We ran r²SCAN on epsilon-dititanium nitride (P4₂/mnm) and found that its resistivity times mean free path is 13.0 10⁻¹⁶ Ω m², its resistivity times mean free path, along the best axis is 7.4 10⁻¹⁶ Ω m², its resistivity times mean free path, along the worst axis is 20.7 10⁻¹⁶ Ω m² and its spin polarisation of the current, negative for the minority spin is 0.00 %.